Calculated properties

Compound & Case & Theory & Remark & Core-level Zn 2p3/2 binding energy (from the vacuum level of the adsorbate-free surface, calibrated to one measured line) [eV] \\
\hline
clean amorphous InGaZnO$_{4}$ & surface Zn atom (bonded to 3 O, and to O of the adsorbate; 1.6 Å below the adsorbate-free surface's top heavy atom) beside reacted acetic acid (split into C2H3O2 (on In and Zn) and H (on O)), θ = 0.86 nm⁻² & r2SCAN ΔSCF on r2SCAN+rVV10 geometries & its lab check passed, but had no case like this; one small patch, and a learned potential made the glass; its calibration, in a metal, may not carry over; other products may be lower & 1027.70 \\
hydroxyl-terminated wurtzite ZnO(0001) with bridging OH at a surface density of 5.6 nm⁻² & surface Zn atom (bonded to 5 O; 1.1 Å below the adsorbate-free surface's top heavy atom; one of 2 alike) beside intact adsorbed aniline, θ = 0.92 nm⁻² & PBEsol ΔSCF on r2SCAN+rVV10 geometries & the slab has an unscreened polarization field; the slab's own field lowers the top's lines by roughly 0.2 eV against the substrate's; its calibration, in a metal, may not carry over; a bond of the surface opens & 1024.00 \\